Formula; Case; Method; Remark; Result
chlorine at a Σ5 coincidence-site-lattice symmetric tilt boundary in fcc Rh, (210) plane and [001] tilt axis; substituting for Rh, 6.19 solute atoms per nm²; LAK + Landauer transport; "the same calculation in r2SCAN missed its lab check on pure metals' clean boundaries; the solute changed the boundary's structure; the solute may have parted the grains"; "impurity-induced excess boundary resistance (resistance × area) 1.89 fΩ m²; ASR (area-specific resistance) 2.19 fΩ m²; average reflection probability R 83.9 %; Landauer G/A 0.3823 ×10¹⁵ S/m²"
interstitially O-doped (2 -3 5)/(-1 0 -1) asymmetric GB (104°) in the MnP-type phase of NiSi; site ranked 49 of 156 from the most stable by a learned potential, 0.79 solute atoms per nm²; LAK + Landauer transport; "the same calculation in r2SCAN missed its lab check on pure metals' clean boundaries; may depend on the cell's size; may not be converged"; "impurity-induced excess boundary resistance (resistance × area) 0.080 fΩ m²; ASR (area-specific resistance) 2.09 fΩ m²; average probability that an electron coming from the (2 -3 5) grain is reflected 53.8 %; average probability that an electron coming from the (-1 0 -1) grain is reflected 57.0 %; Landauer G/A 0.2652 ×10¹⁵ S/m²"
C at the grain boundary of a Σ13 (431)[-111] symmetric tilt bicrystal of bcc Mo; interstitial, 3.95 solute atoms per nm²; LAK + Landauer transport; "the same calculation in r2SCAN missed its lab check on pure metals' clean boundaries; the solute changed the boundary's structure; may not be converged"; "impurity-induced excess boundary resistance (resistance × area) 0.049 fΩ m²; ASR (area-specific resistance) 0.911 fΩ m²; average reflection probability R 50.9 %; Landauer G/A 0.5585 ×10¹⁵ S/m²"
interstitial C atom at the boundary between fcc Cu grains meeting on (1 -4 1)/(-11 -4 5), asymmetric Σ27, 35.4°; site ranked 2 of 65 from the most stable by a learned potential, 1.23 solute atoms per nm²; r2SCAN + Landauer transport; this method missed its lab check on pure metals' clean boundaries; "impurity-induced excess boundary resistance (resistance × area) 0.137 fΩ m²; ASR (area-specific resistance) 0.304 fΩ m²; average reflection probability R 25.6 %; Landauer G/A 0.8416 ×10¹⁵ S/m²"
interstitial C at the asymmetric 64° grain boundary (8 -9 1 12)/(3 2 -5 -18) in hcp Ru; site ranked 9 of 106 from the most stable by a learned potential, 0.8 solute atoms per nm²; r2SCAN + Landauer transport; this method missed its lab check on pure metals' clean boundaries; "impurity-induced excess boundary resistance (resistance × area) -0.009 fΩ m²; ASR (area-specific resistance) 0.683 fΩ m²; average probability that an electron coming from the (8 -9 1 12) grain is reflected 53.2 %; average probability that an electron coming from the (3 2 -5 -18) grain is reflected 55.0 %; Landauer G/A 0.7925 ×10¹⁵ S/m²"
hydrogen at a Σ5 coincidence-site-lattice symmetric tilt boundary in fcc Ir, (310) plane and [001] tilt axis; interstitial, 4.28 solute atoms per nm²; PBEsol + Landauer transport; "the same calculation in r2SCAN missed its lab check on pure metals' clean boundaries; may not be converged"; "impurity-induced excess boundary resistance (resistance × area) 0.007 fΩ m²; ASR (area-specific resistance) 0.791 fΩ m²; average reflection probability R 61.9 %; Landauer G/A 0.7829 ×10¹⁵ S/m²"
Σ11 (113) symmetric tilt grain boundary about the [1-10] axis in fluorite CoSi2, with Mg substituting for Co; 2.13 solute atoms per nm²; r2SCAN + Landauer transport; "this method missed its lab check on pure metals' clean boundaries; may not be converged"; "impurity-induced excess boundary resistance (resistance × area) -0.29 fΩ m²; ASR (area-specific resistance) 1.70 fΩ m²; average reflection probability R 57.6 %; Landauer G/A 0.3396 ×10¹⁵ S/m²"
Ru replacing Al at an asymmetric grain boundary of CsCl-type RuAl (Σ = 75, boundary planes (3 -4 0) and (2 -11 10), misorientation angle 52.2°); lowest arrangement found, 5.99 antisite atoms per nm²; PBEsol + Landauer transport; "the same calculation in r2SCAN missed its lab check on pure metals' clean boundaries; includes any change in the boundary's own structure; without spin, though a magnetic state lies lower"; impurity-induced excess boundary resistance (resistance × area) 0.349 fΩ m²
carbon-containing Σ75 asymmetric boundary (3 -4 0)/(2 -11 10) (52.2° misorientation) in NiAl (CsCl type); lowest arrangement found, 1.63 solute atoms per nm²; PBEsol + Landauer transport; "the same calculation in r2SCAN missed its lab check on pure metals' clean boundaries; the solute changed the boundary's structure; may not be converged"; "impurity-induced excess boundary resistance (resistance × area) 0.053 fΩ m²; ASR (area-specific resistance) 0.742 fΩ m²; average probability that an electron coming from the (3 -4 0) grain is reflected 43.2 %; average probability that an electron coming from the (2 -11 10) grain is reflected 43.6 %; Landauer G/A 0.5852 ×10¹⁵ S/m²"